First-principles data

Within rev-vdW-DF2, the band of the O-H stretch of OH bonded to Hf (the 3rd highest in wavenumber of 3 such; one mode per cell) at the reacting site before the step Hf-O-H* + SiMe3(NMe2) → Hf-O-SiMe3* + HNMe2 (earlier: HfCl4 binds at O-H and loses Cl as HCl, then H2O replaces the grafted group's Cl with OH, releasing HCl (three times)) on low-cristobalite SiO2(101) (single-silanol coverage: 4.9 nm⁻²) (cell area 1.6 nm²) (remark: such values missed their lab check in r2SCAN+rVV10) is found to have a harmonic frequency ω of 3683 cm-1. A PKA on the O sublattice of InGaZnO4 (layered, ordered Ga/Zn sites, lattice constants b < a < c, 2 Ga + 2 Zn neighbours, 182 atoms, T = 0 K, PKA direction [0.73 1 0.09], 38° from the nearest bond direction, impact parameter 0.5 Å on the O atom 3.2 Å along the path, single run with E_PKA = 15.7 eV) was studied in r2SCAN (remark: not checked against measurements), where its stored defect energy after relaxation equals 5.80 eV. Al(N(CH3)2)3 adsorbed on Al/Ni-terminated NiAl(110) precovered with 3.7 PF3 per nm² (surface cell area 1.64 nm²) was studied in RPBE//rev-vdW-DF2 (remark: the same calculation in rev-vdW-DF2 missed its lab check on clean surfaces; the layer rearranges into a higher form than its reference, and a lower one may exist), where its chemisorption or physisorption energy (negative if bound) equals 2.10 eV and its change in adsorption energy relative to the clean surface (positive = weaker binding) equals 2.85 eV. Within RPBE on r²SCAN geometries, Be diffusion via vacancies in Pd2Si (P-62m) (substitutional on the Pd site, paired with V_Pd) (remark: not checked against measurements) is found to have a solute–vacancy binding energy (positive = attractive) of 0.03 eV.